Simulation summary

HfO2 [Pca21], interstitial O next to interstitial O by HSE (remark: O_i–O_i(-4) may not be converged) => binding energy (positive if they attract) (O_i(-2) + O_i(-2) → O_i–O_i(-4)) 0.47 eV
corundum (alumina), C–Zr defect pair (C<sub>Al</sub>–Zr<sub>Al</sub>) by HSE (remark: C_Al–Zr_Al(-4) has rearranged away from the named sites; the host may rearrange around C_Al–Zr_Al(-4); the host may rearrange around C_Al(-3)) => binding energy (positive if they attract) (C_Al(-3) + Zr_Al(-1) → C_Al–Zr_Al(-4)) 4.13 eV
4H-SiC [P63mc], Cl on C's site next to N on C's site by HSE (remark: Cl_C–N_C(+4) may not be converged) => binding energy (positive if they attract) (Cl_C(+3) + N_C(+1) → Cl_C–N_C(+4)) -1.25 eV
beta-Ga2O3 [C2/m], Hf on Ga's site next to Li on Ga's site by PBE0 => binding energy (positive if they attract) (Hf_Ga(+1) + Li_Ga(+1) → Hf_Ga–Li_Ga(+2)) -0.17 eV, binding energy (positive if they attract) (Hf_Ga(+1) + Li_Ga(0) → Hf_Ga–Li_Ga(+1)) 0.22 eV, binding energy (positive if they attract) (Hf_Ga(+1) + Li_Ga(-1) → Hf_Ga–Li_Ga(0)) 0.71 eV, binding energy (positive if they attract) (Hf_Ga(+1) + Li_Ga(-2) → Hf_Ga–Li_Ga(-1)) 1.17 eV
gallium nitride, Al–vacancy defect pair (Al<sub>Ga</sub>–v<sub>Ga</sub>) by HSE => binding energy (positive if they attract) (Al_Ga(0) + v_Ga(+1) → Al_Ga–v_Ga(+1)) 0.00 eV, binding energy (positive if they attract) (Al_Ga(0) + v_Ga(0) → Al_Ga–v_Ga(0)) 0.02 eV, binding energy (positive if they attract) (Al_Ga(0) + v_Ga(-1) → Al_Ga–v_Ga(-1)) 0.05 eV, binding energy (positive if they attract) (Al_Ga(0) + v_Ga(-2) → Al_Ga–v_Ga(-2)) 0.08 eV, binding energy (positive if they attract) (Al_Ga(0) + v_Ga(-3) → Al_Ga–v_Ga(-3)) 0.08 eV
baddeleyite (zirconia), F–La defect pair (F<sub>O</sub>–La<sub>Zr</sub>) by HSE => binding energy (positive if they attract) (Fermi level at mid-gap) 0.47 eV, binding energy (positive if they attract) (Fermi level at the conduction band's bottom) 0.33 eV, binding energy (positive if they attract) (between neutral defects) 4.80 eV
ordered Hf<sub>0.5</sub>Zr<sub>0.5</sub>O<sub>2</sub> [Pc, #7], Mg–Mg defect pair (Mg<sub>Hf</sub>–Mg<sub>Hf</sub>), compositionally ordered alloy by HSE (remark: Mg_Hf–Mg_Hf(-4) can rearrange into a lower defect; Mg_Hf–Mg_Hf(-4) may not be converged) => binding energy (positive if they attract) (Mg_Hf(-2) + Mg_Hf(-2) → Mg_Hf–Mg_Hf(-4)) -0.56 eV
IGZO [P2/m, #10], N–Zn defect pair (N<sub>O</sub>–Zn<sub>Ga</sub>), compositionally ordered alloy by r²SCAN (remark: the host may rearrange around N_O–Zn_Ga(+4); N_O–Zn_Ga(+4) may not be converged; N_O(+4) may not be converged) => binding energy (positive if they attract) (N_O(+4) + Zn_Ga(0) → N_O–Zn_Ga(+4)) 1.21 eV
zinc-blende SiGe [F-43m], interstitial F next to interstitial O, an ordered alloy by HSE (remark: F_i can rearrange into a lower defect) => binding energy (positive if they attract) (F_i(-1) + O_i(0) → F_i–O_i(-1)) 0.60 eV
indium phosphide, Cd–O defect pair (Cd<sub>In</sub>–O<sub>P</sub>) by r²SCAN => binding energy (positive if they attract) (Cd_In(-1) + O_P(+1) → Cd_In–O_P(0)) 0.69 eV
wurtzite ZnO [P63mc], N on O's site next to interstitial H by HSE => binding energy (positive if they attract) (N_O(0) + H_i(+1) → N_O–H_i(+1)) 0.39 eV, binding energy (positive if they attract) (N_O(-1) + H_i(+1) → N_O–H_i(0)) 1.50 eV
silicon, Zn–Li defect pair (Zn<sub>Si</sub>–Li<sub>i</sub>) by HSE => binding energy (positive if they attract) (Fermi level at the valence band's top) 0.46 eV, binding energy (positive if they attract) (Fermi level at mid-gap) 1.11 eV, binding energy (positive if they attract) (Fermi level at the conduction band's bottom) 1.16 eV, binding energy (positive if they attract) (between neutral defects) 1.60 eV
β-Si3N4 [P63/m], O on N's site next to interstitial O by r²SCAN (remark: the host may rearrange around O_i(-2)) => binding energy (positive if they attract) (O_N(+1) + O_i(-2) → O_N–O_i(-1)) 3.31 eV
HfSiO4 [I41/amd], B on Si's site next to B on Si's site by PBE0 => binding energy (positive if they attract) (B_Si(-1) + B_Si(-1) → B_Si–B_Si(-2)) -0.15 eV
cubic Y2O3 [Ia-3], Hf on Y's site next to Zr on Y's site by HSE => binding energy (positive if they attract) (Fermi level at the host's own trapped hole's level) -0.30 eV, binding energy (positive if they attract) (Fermi level at mid-gap) -0.30 eV, binding energy (positive if they attract) (Fermi level at the conduction band's bottom) -0.03 eV, binding energy (positive if they attract) (between neutral defects) 0.26 eV
rhombohedral LaAlO3 [R-3c], F on O's site next to Mg on Al's site by HSE => binding energy (positive if they attract) (F_O(+1) + Mg_Al(+1) → F_O–Mg_Al(+2)) 0.21 eV, binding energy (positive if they attract) (F_O(+1) + Mg_Al(0) → F_O–Mg_Al(+1)) 0.33 eV, binding energy (positive if they attract) (F_O(+1) + Mg_Al(-1) → F_O–Mg_Al(0)) 0.41 eV